At the HSE06 level, an interstitial Pt atom (Pt(i)) in α-gallia (chemical potentials referenced to the elemental phases) (remark: a lower state may be missing; a hybrid suits this metal reservoir poorly; not checked against measurements) shows an energy of formation for net charge +2 with the electron chemical potential at the VBM of 0.90 eV and an energy of formation for net charge 0 with the electron chemical potential at the VBM of 7.70 eV.
According to r2SCAN with HSE06 band edges, a substitutional vanadium impurity at the Al site in ordered In0.125Al0.875N [Cm] (ordered alloy, 4b site with 4 N nearest neighbors at an average distance of 1.90 Å, Δμ_V = -2.51 eV and Δμ_Al = -3.06 eV relative to the elemental phases) (remark: not checked against measurements) has an energy of formation for net charge +2 with the electron chemical potential at the VBM of -2.76 eV, an energy of formation for net charge +1 with the electron chemical potential at the VBM of -1.16 eV, an energy of formation for net charge 0 with the electron chemical potential at the VBM of 1.32 eV, an energy of formation for net charge -1 with the electron chemical potential at the VBM of 5.73 eV, an energy of formation for net charge -2 with the electron chemical potential at the VBM of 11.18 eV and a defect formation energy E^f for a mid-gap Fermi level of 1.11 eV.
At the r2SCAN with HSE06 band edges level, Ir on Ti's site in Pb2ZrTiO6 [R3m] (in the growth that favours it most, with chemical potentials relative to the elements of 0 eV for Ir and -7.22 eV for Ti) (remark: not checked against measurements) shows an energy of formation for net charge +3 with the electron chemical potential at the VBM of -2.02 eV, an energy of formation for net charge +2 with the electron chemical potential at the VBM of -1.74 eV, an energy of formation for net charge +1 with the electron chemical potential at the VBM of -0.59 eV, an energy of formation for net charge 0 with the electron chemical potential at the VBM of 0.89 eV, an energy of formation for net charge -1 with the electron chemical potential at the VBM of 2.70 eV and an energy of formation for net charge -3 with the electron chemical potential at the VBM of 9.84 eV.
According to r2SCAN with HSE06 band edges, a substitutional Au impurity at the Mg site (Au(Mg)) in normal spinel magnesium aluminum oxide (at the chemical-potential limit giving the lowest formation energy, Δμ(Au) = 0 eV, Δμ(Mg) = -5.14 eV (elemental references)) (remark: an unsure finite-size correction; not checked against measurements) has an energy of formation for net charge +3 with the electron chemical potential at the VBM of 0.40 eV.
According to r2SCAN with HSE06 band edges, a substitutional K impurity at the Te site (K(Te)) in paratellurite (tellurium(IV) oxide) (at the chemical-potential limit giving the lowest formation energy, Δμ(K) = -3.08 eV, Δμ(Te) = -0.97 eV (elemental references)) (remark: not checked against measurements) has an energy of formation for net charge +1 with the electron chemical potential at the VBM of 2.12 eV, an energy of formation for net charge 0 with the electron chemical potential at the VBM of 3.71 eV, an energy of formation for net charge -1 with the electron chemical potential at the VBM of 4.88 eV, an energy of formation for net charge -3 with the electron chemical potential at the VBM of 7.96 eV and a defect formation energy E^f for a mid-gap Fermi level of 1.71 eV.
According to r2SCAN with HSE06 band edges, an interstitial Ta atom (Ta(i)) in c-boron nitride (optimal growth conditions for doping, Ta at -0.92 eV on a chemical-potential scale where the pure element is 0) (remark: a lower state may be missing; an unsure finite-size correction; the guest may have taken a host atom's site; not checked against measurements) has an energy of formation for net charge +3 with the electron chemical potential at the VBM of 12.84 eV.
According to r2SCAN+rVV10 with HSE06 band edges + a hydrogenic model with r2SCAN's band mass, an interstitial K atom (K(i)) in trigonal tellurium [P3_121] (optimal growth conditions for doping, K at -2.17 eV on a chemical-potential scale where the pure element is 0) (remark: an unsure finite-size correction; a lower state may be missing; not converged with the cell's size; not checked against measurements) has an energy of formation for net charge 0 with the electron chemical potential at the VBM of 2.20 eV.
At the r2SCAN with HSE06 band edges level, a substitutional Ag impurity at the Si site (Ag(Si)) in silicon carbodiimide nitride (Si2CN4) [Aea2] (Δμ_Ag = 0 eV, Δμ_Si = -2.98 eV, relative to the elemental phases) (remark: the host itself is unstable; the chemical potentials are unsure; not converged with the cell's size; not checked against measurements) shows an energy of formation for net charge +2 with the electron chemical potential at the VBM of 3.92 eV, an energy of formation for net charge +1 with the electron chemical potential at the VBM of 4.79 eV, an energy of formation for net charge 0 with the electron chemical potential at the VBM of 6.53 eV, an energy of formation for net charge -1 with the electron chemical potential at the VBM of 8.01 eV, an energy of formation for net charge -2 with the electron chemical potential at the VBM of 10.46 eV and a defect formation energy E^f for a mid-gap Fermi level of 4.68 eV.
At the r2SCAN+rVV10 with HSE06 band edges level, a substitutional Mn impurity at the Mo site (Mn(Mo)) in 2H-molybdenum(IV) selenide [P6_3/mmc] (at the chemical-potential limit giving the lowest formation energy, Δμ(Mn) = -1.79 eV, Δμ(Mo) = -1.88 eV (elemental references)) (remark: not checked against measurements) shows an energy of formation for net charge 0 with the electron chemical potential at the VBM of 1.59 eV, an energy of formation for net charge -1 with the electron chemical potential at the VBM of 2.44 eV and an energy of formation for net charge -2 with the electron chemical potential at the VBM of 3.74 eV.
According to r2SCAN with HSE06 band edges, an interstitial Al atom (Al(i)) in ordered Mg0.125Zn0.875Se [F-43m] (ordered phase of the alloy, optimal growth conditions for incorporation, Al chemical potential -0.07 eV relative to its elemental reference) (remark: a lower state may be missing; the guest may have taken a host atom's site; not checked against measurements) has an energy of formation for net charge +1 with the electron chemical potential at the VBM of 1.00 eV.
According to r2SCAN+rVV10 with HSE06 band edges, an interstitial Cr atom (Cr(i)) in rock-salt lead sulphide (optimal growth conditions for doping, Cr at -0.69 eV on a chemical-potential scale where the pure element is 0) (remark: a lower state may be missing; not checked against measurements) has an energy of formation for net charge +3 with the electron chemical potential at the VBM of 0.94 eV, an energy of formation for net charge +2 with the electron chemical potential at the VBM of 1.00 eV, an energy of formation for net charge +1 with the electron chemical potential at the VBM of 1.32 eV and a defect formation energy E^f for a mid-gap Fermi level of 1.73 eV.
At the r2SCAN with HSE06 band edges level, a substitutional Ru impurity at the Sc site (Ru(Sc)) in cubic scandium(III) oxide (substitutional 8a site bonded to 6 O, mean bond length at the site 2.12 Å, chemical-potential limit that minimises the formation energy, μ_Ru − μ_Ru(elemental) = 0 eV, μ_Sc − μ_Sc(elemental) = -6.96 eV) (remark: not converged with the cell's size; not checked against measurements) shows an energy of formation for net charge +3 with the electron chemical potential at the VBM of -4.25 eV.
At the r2SCAN+rVV10 with HSE06 band edges level, a substitutional Au impurity at the Ge site (Au(Ge)) in ordered GeSe0.75S0.25 [P-1] (ordered-alloy host, defect on the 2i Wyckoff position with 1 S and 2 Se neighbours (mean distance 2.53 Å), growth extreme that favours the defect, μ_Au − μ_Au(elemental) = 0 eV, μ_Ge − μ_Ge(elemental) = 0 eV) (remark: not checked against measurements) shows an energy of formation for net charge 0 with the electron chemical potential at the VBM of 1.42 eV, an energy of formation for net charge -1 with the electron chemical potential at the VBM of 1.52 eV, an energy of formation for net charge -2 with the electron chemical potential at the VBM of 2.72 eV, an energy of formation for net charge -3 with the electron chemical potential at the VBM of 3.71 eV and a defect formation energy E^f for a mid-gap Fermi level of 0.79 eV.
At the r2SCAN with HSE06 band edges level, a substitutional N impurity at the O site (N(O)) in orthorhombic lead zirconium oxide (on the Wyckoff 4f site (2 Zr neighbours, mean 2.05 Å), under the most favourable growth conditions, Δμ_N = -1.03 eV and Δμ_O = -2.49 eV) (remark: an unsure finite-size correction; not checked against measurements) shows an energy of formation for net charge +5 with the electron chemical potential at the VBM of -1.80 eV.
According to r2SCAN with HSE06 band edges, an interstitial Cr atom (Cr(i)) in luzonite Ga0.75Al0.25As (ordered phase of the alloy, optimal growth conditions for incorporation, Cr chemical potential -0.07 eV relative to its elemental reference) (remark: a lower state may be missing; not checked against measurements) has an energy of formation for net charge +2 with the electron chemical potential at the VBM of 1.16 eV, an energy of formation for net charge +1 with the electron chemical potential at the VBM of 1.14 eV and a defect formation energy E^f for a mid-gap Fermi level of 1.98 eV.
According to HSE06, an interstitial Si atom (Si(i)) in ordered Mg0.75Cd0.25Te [P-43m] (ordered structure, atoms exchanged with the bulk elements) (remark: a lower state may be missing; the guest may have taken a host atom's site; not checked against measurements) has an energy of formation for net charge +4 with the electron chemical potential at the VBM of -0.01 eV.